third intermediate in the aqueous cleavage of the Si-N bond of Si(NH2)3-NHSiH3 (a cluster model of silicon nitride) by HF with H3PO4, 3 further explicit waters, etchant at 1 mol/L, its parts already together, associative path; at this point: adduct
functional: B3LYP-D4/C-PCM
Si-N distance (bond to the leaving group): 1.769 Å

the aqueous cleavage of the Si-O bond of SiF3-OSi(OH)3 (a cluster model of SiO2) by water (helped by ethylenediamine), 3 further explicit waters, etchant at 1 mol/L, an alternative to the lowest path found, associative path
functional: PBE0-D3(BJ)/SMD//B3LYP-D4
remark: this method missed its lab check
Gibbs energy barrier at 25 °C (largest rise from the reactants or any minimum reached first): 47.0 kJ/mol

amorphous 5:1:3 indium-gallium-zinc oxide, Zn atom (bonded to 4 O at 1.90 to 1.99 Å), quenched structure 1, no defects
functional: r²SCAN with semicore states
remark: such values missed their lab check; a learned potential made the glass
quadrupole coupling C_Q of ⁶⁷Zn: -15.9 MHz

α-Al2O3 (R-3c), yttrium substituting for aluminum (Y_Al), charge +1, spin 1/2, about C1 symmetry, nucleus: Al with 6 O at 1.84 to 1.96 Å, 1.94 Å from the atom with the most spin
functional: PBEsol on HSE06 geometries
quadrupole coupling eQVzz/h of ²⁷Al: 2.71 MHz
net spin on the atom (in its Voronoi cell): 0.000 electrons

single Ru adatom on the Mo(110) surface alloy with 25 at.% Sn in the outermost layer
functional: r²SCAN+rVV10
remark: this method missed its lab check on metal adatoms; the added element's arrangement is assumed
adsorption energy from the free atom (negative if bound): -5.307 eV

H-terminated Si(110) (apart from the reaction site), band of the Si-H stretch of SiH bonded to Ge and two Si (one mode per cell) at the reacting site after the step Si2H6(g) → Si2H5* + H* (at two bonded surface atoms (bare Ge and bare Ge)), 1.3 nm² supercell
functional: rev-vdW-DF2
remark: not checked against measurements; the product may have lower forms
infrared intensity (per cell, field normal to the surface): 3.9 km/mol

the Al vacancy on Al/Y-terminated D019 Al3Y(10-10), ideal cut, lowest-energy termination
functional: PBEsol + transition-state theory with r²SCAN vibrations
remark: the same calculation in r2SCAN missed its lab check on pure metals' adatoms; a lower path may exist; an unusually large prefactor, for which the harmonic approximation is untested
log10 of the defect's own diffusion coefficient in cm²/s at 300 °C (across [001]): -21.6
log10 of the surface mass-transport diffusivity δD in cm³/s at 100 °C (across [001], stoichiometric crystal): -55.8
log10 of the surface mass-transport diffusivity δD in cm³/s at 300 °C (across [001], stoichiometric crystal): -38.6
log10 of the surface mass-transport diffusivity δD in cm³/s at 400 °C (across [001], stoichiometric crystal): -33.8

amorphous form of InGaZnO4, Zn atom (bonded to 5 O; 3.68 Å from the defect) at interstitial H (charge -1; as H on metal; nearest metals In at 1.9 Å, In at 2.2 Å, Ga at 2.6 Å, Ga at 2.6 Å and Zn at 2.8 Å)
functional: DFT (r2SCAN)
remark: not checked against measurements; a learned potential made the glass; usually not the lowest form at this charge; without the cell's charged background, about 0.2 eV higher per unit of positive charge; with the core hole its sign may differ
initial-state Zn 1s binding-energy shift (relative to its element's mean in the defect-free film): -0.23 eV
initial-state Zn 1s binding-energy shift (relative to the same atom without the defect): 0.05 eV

NaAlGe (P4/nmm), after r2SCAN structural relaxation
functional: HSE06 + Boltzmann transport with a constant relaxation time
remark: the same calculation in r2SCAN missed its lab check on Hall coefficients for a constant mean free path; so anisotropic that a polycrystal's value can lie far from the mean
ordinary weak-field Hall coefficient at 295 K (negative if electron-like) (field along a): 147 ×10⁻¹⁰ m³/C
ordinary weak-field Hall coefficient at 295 K (negative if electron-like) (field along c): -70.7 ×10⁻¹⁰ m³/C
ordinary weak-field Hall coefficient at 295 K (negative if electron-like) (averaged over directions): 74.6 ×10⁻¹⁰ m³/C

4-atom Pt cluster on the bare m-HfO2(-111) surface, no reaction with the surface
functional: HSE06+D3(BJ)//r²SCAN+rVV10
remark: the same calculation in r2SCAN+rVV10 missed its lab check
energy of the heaped or upright form less the flat-lying form: -0.71 eV

amorphous MoO3 with 4.1 × 10¹⁴ OH/cm² (model of Mo native oxide), reaction O-H* + MoO2Cl2 → O-MoO2Cl* + HCl, in-plane cell area 1.46 nm², pressure of the gas 10 Pa
functional: transition-state theory on r²SCAN+rVV10
remark: this method missed its lab check on sticking probabilities; an upper limit; from a constrained structure, not a true saddle; one patch of a glass that a learned potential made; with estimated vibrations
Arrhenius activation energy of the reaction from the adsorbed state (250 °C): 0.96 eV
log10 of the prefactor of the reaction from the adsorbed state in s⁻¹ (250 °C): 13.2
log10 of the rate constant of the reaction from the adsorbed state in s⁻¹ (250 °C): 3.9
log10 of the reaction probability per collision (250 °C): -5.7

gas-phase DEA reaction ReF2 + e⁻ → ReF⁻ + F
functional: ωB97M-V//ωB97X-D3(BJ)
remark: not checked against measurements
thermochemical threshold energy at 0 K: 3.96 eV

e + IrO2H2 → H + IrO2H+ + 2e (dissociative ionization, gas phase)
functional: B2GP-PLYP-D3(BJ)//ωB97X-D3(BJ)
remark: not checked against measurements
thermochemical threshold energy at 0 K: 12.49 eV

elementary step CH2CHCHCH2* → CH2CHCHCH* + H* at the N/Ti-terminated (100) surface of TiN
functional: optB88-vdW//rev-vdW-DF2
remark: not checked against measurements
reaction energy (each species adsorbed separately): 1.40 eV

4H-SiC(0001), with one OH on each top Si atom, reaction O-H* + HfCl4 → O-HfCl3* + HCl (first ligand exchange), 0.98 nm² cell
functional: r²SCAN+rVV10
remark: on the hexagonally stacked one of this polytype's two terraces
Bader charge of the reacting O atom at the transition state: -1.48 e
Bader charge of the reacting H atom at the transition state: 0.58 e
Bader charge of the reacting Hf atom at the transition state: 2.58 e
Bader charge of the reacting Cl atom at the transition state: -0.65 e

bare Cu(111) versus AlN(0001), with NH2 on three in four of the top Al atoms and NH3 on the rest, initial uptake of tetrakis(ethylmethylamido)hafnium with no inhibitor, precursor partial pressure 10 Pa
functional: transition-state theory on rev-vdW-DF2//r²SCAN+rVV10 (no better than guessing on published processes)
remark: this method missed its lab check on sticking probabilities; first steps on ideal surfaces, not a film's selectivity; this approach missed its lab check on selectivity; uptake on Cu(111) may be too high
log10 of the uptake rate on Cu(111) over that on AlN (150 °C): 11.5
log10 of the uptake rate on Cu(111) over that on AlN (250 °C): 10.6
log10 of the uptake rate on Cu(111) over that on AlN (350 °C): 9.1

a-In-Zn-O (cation ratio In:Zn = 1:5), O atom (bonded to 1 In and 3 Zn; 3.94 Å from the defect) at interstitial H (charge -1; as a hydroxyl; nearest metals Zn at 2.3 Å, Zn at 2.3 Å, Zn at 2.6 Å, Zn at 2.7 Å and Zn at 2.9 Å)
functional: DFT (r2SCAN)
remark: not checked against measurements; a learned potential made the glass; it may ionize in a larger cell; metals trap two of the electrons, and in HSE06 such forms are almost never as stable as charge +1; without the cell's charged background, about 0.2 eV higher per unit of positive charge; with the core hole its sign may differ
initial-state O 1s binding-energy shift (relative to its element's mean in the defect-free film): -0.04 eV
initial-state O 1s binding-energy shift (relative to the same atom without the defect): -0.23 eV

electron-impact dissociative attachment of OsF5 gas forming OsF4 and F⁻
functional: ωB97M-V//ωB97X-D3(BJ)
remark: not checked against measurements; a ground state's spin is unsure
thermochemical threshold energy at 0 K: -0.23 eV

the reaction Ir(EtCp)(cod)(g) + 30 H2O(g) → Ir(s) + 15 CO2(g) + 81/2 H2(g), cod: 1,5-cyclooctadiene
functional: RPBE//rev-vdW-DF2
remark: this method missed its lab check, putting depositions too far uphill
electronic reaction energy: 12.60 eV
reaction free energy with each gas at 1 bar (200 °C): -7.39 eV
reaction free energy with each gas at 1 bar (300 °C): -10.06 eV
reaction free energy with each gas at 1 bar (400 °C): -12.83 eV

aqueous cleavage of the Si-N bond of Si(OSi(OH)3)(OH)2-NHSiH3 (a cluster model of nitride with silica on it) by acid hydrolysis with H3O⁺, 3 added explicit waters, c(etchant) = 1 mol/L, along the associative path
functional: PBE0-D3(BJ)/SMD//B3LYP-D4
remark: this method missed its lab check; in ωB97M-V/SMD it lies below a neighboring minimum, so is no barrier from that side
Gibbs energy of the second transition state relative to the separated reactants (H transfer, 25 °C): 22.7 kJ/mol

e + AlHBr2 → Br + AlHBr+ + 2e (dissociative ionization, gas phase)
functional: CCSD(T)//ωB97X-D3(BJ)
remark: not checked against measurements
thermochemical threshold energy at 0 K: 11.61 eV

a-HfO2/a-InGa3Zn2O8 interface with a nearby oxygen vacancy, layer: amorphous InGa3Zn2O8, distance from interface 1: 1.4 Å, bonded atoms: 2 Ga + 1 Hf
functional: hybrid DFT (HSE06)
remark: one site in one model; shallow levels aren't counted; includes a wider rearrangement of the stack; a lower structure may be missing
stable charge across the gap of amorphous InGa3Zn2O8: 2 e

F_i in a-In-Zn-O (In:Zn = 1:2), charge -1, as a fluoride ion, with F bonded to Zn at 2.19 Å, In at 2.29 Å, Zn at 2.37 Å, In at 2.50 Å, In at 2.56 Å
functional: DFT (r2SCAN)
remark: a learned potential made the glass
highest harmonic wavenumber of the defect's atoms, with the host held: 301 cm-1
Bader charge of that F: -0.83 e

bare (0001)-oriented cobalt surface, surface Co atom (bonded to 9 Co, and to C of the adsorbate; level with the adsorbate-free surface's top heavy atom; one of 5 alike) beside reacted Pt(MeCp)Me3 (split into C7H10Pt (on Co) and 2 × CH3 (on Co)), adsorption density 1.19 nm⁻²
functional: r²SCAN+rVV10
remark: other products may be lower
shortest bond length Co-Co: 2.37 Å
longest bond length Co-Co: 2.53 Å
bond length Co-C (to the adsorbate): 2.16 Å

gas-phase dissociative ionization e⁻ + Et2S → CH3CH2S + C2H5⁺ + 2 e⁻, parent molecule: diethyl sulfide
functional: ωB97M-V//ωB97X-D3(BJ)
remark: not checked against measurements
thermochemical threshold energy at 0 K: 11.04 eV

fluorinated m-ZrO2(-111) (18.0 F/nm²) with adsorbed AlCl3, intact molecule, surface coverage 0.75 nm^-2
functional: r²SCAN+rVV10
remark: the surface is metastable, as it has a lower form; a bond of the surface opens
net Bader charge on the adsorbate: 0.17 e
vacuum level shift on adsorption: -0.10 eV

Ru(C2H4) adsorbed on Ru(10-15)
functional: RPBE//rev-vdW-DF2
remark: the same calculation in rev-vdW-DF2 missed its lab check
formation energy (against Ru(s), CH4(g) and H2(g)): 1.75 eV

gaseous BHF2, name: difluoroborane
functional: r²SCAN-D4//ωB97X-D3(BJ)
remark: this method's mean absolute error is over its lab check's limit
vertical ionization energy: 13.74 eV

amorphous 5:1:6 indium-gallium-zinc oxide, Zn atom (bonded to 3 O and 1 H; to 4 O without the defect; 1.72 Å from the defect) at an O vacancy holding one H (charge -1; as H on metal; the missing O was bonded to 1 In, 1 Ga and 1 Zn; nearest metals In at 1.7 Å, In at 2.0 Å, In at 2.3 Å, Zn at 2.3 Å and Zn at 3.7 Å)
functional: LAK on r²SCAN geometries
remark: such values missed their lab check; a learned potential made the glass; the structure isn't a minimum in HSE06; metals trap two of the electrons, and in HSE06 such forms are almost never as stable as charge +1
quadrupole coupling C_Q of ⁶⁷Zn: 33.8 MHz

gas-phase dissociative electron attachment e⁻ + GaMe2(CH2Ph) → GaMe2⁻ + CH2Ph
functional: B2GP-PLYP-D3(BJ)//ωB97X-D3(BJ)
remark: not checked against measurements; spin-contaminated
thermochemical threshold energy at 0 K: 1.97 eV

Mo(HN(CH3)2)(NH2) adsorbed on Mo/N-terminated β-Mo2N(001)
functional: rev-vdW-DF2
remark: this method missed its lab check
formation energy (against Mo(s), CH4(g), NH3(g) and H2(g)): 0.83 eV

gaseous SnFI⁻, doublet, anion of: fluoroiodotin
functional: ωB97X-D3(BJ)
harmonic wavenumber (mode 1 of 3 in ascending order): 106 cm-1
harmonic wavenumber (mode 2 of 3 in ascending order): 168 cm-1
harmonic wavenumber (mode 3 of 3 in ascending order): 487 cm-1